First-principles data

When H interstitial near the o-Hf0.5Zr0.5O2(100)/a-SiO2 interface (2.8 Å into the amorphous SiO2 from interface 2, bonded to 1 O at charge +1, bonded to 1 Si + 1 Zr at charge -1) is calculated with HISS (remark: one site in one model; a metastable level in HSE06; its depth differs with its charge; the same calculation in HSE06 missed its lab check), the thermodynamic transition level (+1/0) with respect to the valence band maximum of orthorhombic Hf0.5Zr0.5O2 is 5.70 eV and the thermodynamic transition level (0/-1) with respect to the valence band maximum of orthorhombic Hf0.5Zr0.5O2 is 3.03 eV.